First-principles data

* MgAlCrO₄ spinel in No. 74, neutral vacant O site, O-rich chemical potentials: r2SCAN ΔEf 5.99 eV
* tetragonal HoAu₄ in No. 87: r2SCAN (remark: 4f moments left out) total magnetic moment per atom 0.00 μB per atom
* Ba8Ta7O24 in P-3m1: r2SCAN bulk modulus 147 GPa
* tetragonal ordered AlAs₀.₅P₀.₅ in No. 115, interstitial Mn atom: r²SCAN, against HSE06's band edges ionisation energy of the defect's deepest level with respect to the closer band edge 0.82 eV
* rock-salt zirconium(IV) carbide: r2SCAN formation energy per atom -1.00 eV atom⁻¹; vs experiment: formation enthalpy -184.6 kJ/mol (cubic, NaCl-type)
* Ti₂CdC MAX phase: r2SCAN mass density 6.13 g/cm3, atomization energy per atom 5.14 eV atom⁻¹, D(EF) 0.463 per eV per atom
* TiMo2AlC2 in P63/mmc: r2SCAN elongation of the equilibrium crystal habit 1.31, particle flatness (Wulff model) 1, area fraction of the dominant facet family in the Wulff shape 44 %, surface energy weighted by Wulff facet area fractions 2.21 J m⁻², formation energy ΔEf for a 5 nm crystallite -0.295 eV atom⁻¹, degree of sphericity of the equilibrium crystal habit 0.89
* (101) orthorhombic Tl₂Cu₂SnTe₄ surface in No. 72: r²SCAN+rVV10 surface energy γ 0.35 J m⁻²
* Lu2Ni2Al in Immm, (011) surface, no spin: LDA surface energy γ 1.70 J m⁻²
* rock-salt YN in Fm-3m: r2SCAN formation energy per atom -1.96 eV atom⁻¹; vs experiment: formation enthalpy -301 kJ/mol (298 K)
* hexagonal K₆HgS₄ in No. 186: r2SCAN high-frequency dielectric constant ε∞ (r2SCAN) 3.56
* orthorhombic CuPtPS₂ in No. 36: r²SCAN+rVV10 mass density 7.15 g/cm3, ΔE vs. competing phases -54 meV atom⁻¹, atomization energy per atom 4.53 eV atom⁻¹
* (112̄0) rhombohedral Ca₄IrO₆ surface in No. 167: RPBE RPBE adsorption energy of OH -0.43 eV, RPBE adsorption energy of OOH 2.87 eV, E_ads(OH) − E_ads(OOH) (RPBE) -3.303 eV
* tetragonal CrZr₈Si₇O₃₂ in No. 82: PBE0 mass density 5.23 g/cm3, ΔE vs. competing phases 82 meV atom⁻¹
* tetragonal UPd₅Al₂ in No. 139, neutral vacant Al site: r2SCAN ΔM_tot per vacancy -0.49 μB
* rhombohedral ordered CdSe₀.₂S₀.₈ in No. 160: r²SCAN+rVV10 bulk modulus 61 GPa
* hexagonal Ti₄GeN₂ in No. 194: r2SCAN cell volume per atom 12.6 Å³/atom
* tetragonal YNiRuSi₂ in No. 119: r2SCAN total magnetic moment per atom 0.00 μB per atom
* (112) tetragonal HfNi₂B₂ surface in No. 139, nonmagnetic calculation: r2SCAN work function φ 4.57 eV
* NdPt3 in Pm-3m: r2SCAN formation energy per atom -0.91 eV atom⁻¹
* AlTaO4 in I41md: r2SCAN total magnetic moment per atom 0.00 μB per atom
* BiAsO4 in I41/amd: r2SCAN rigidity modulus 36 GPa, elastic modulus 98 GPa
* CaLaMgTaO6 in Pc, (010) surface: band alignment (HSE06, as a correction to r²SCAN+rVV10) minimum band offset relative to GaAs (HSE06) 2.09 eV, VBO for holes coming from GaAs (HSE06, most stable face) 2.35 eV, ΔEc relative to GaAs (HSE06, most stable surface) 2.09 eV
* columbite cadmium metaniobate: r2SCAN rigidity modulus 56 GPa, elastic modulus 148 GPa
* cubic NaLaFeH₆ in No. 216, neutral vacant La site: r2SCAN ΔM_tot per vacancy 3 μB
* tetragonal Nb₃Te₂ in No. 139: r²SCAN+rVV10 elongation of the equilibrium crystal habit 1, particle flatness (Wulff model) 3.75, area fraction of the dominant facet family in the Wulff shape 64 %, surface energy weighted by Wulff facet area fractions 0.51 J m⁻², formation energy ΔEf for a 5 nm crystallite -0.298 eV atom⁻¹, degree of sphericity of the equilibrium crystal habit 0.71
* tetragonal Sr₂Zn₅Si₃ in No. 99: r2SCAN bulk modulus 70 GPa
* Ga7AlP8 in F-43m: DD-r²SCANH with spin-orbit coupling calculated energy band gap 2.36 eV
* AgMg2InTe4 in I-42m, neutral In vacancy: r2SCAN ΔM_tot per vacancy 1 μB
* (112̄0) rhombohedral Ti₃Ir₃Al₂ surface in No. 160: r2SCAN surface energy γ 2.22 J m⁻²
* orthorhombic Dy₂Au₃Ga₅ in No. 36: r2SCAN formation energy per atom -0.65 eV atom⁻¹
* NaAlTe2 in I4/mcm: derived from HSE06, and from the study of doping limits (r²SCAN, against HSE06's band edges) width of the Fermi-level window between the doping limits 1.36 eV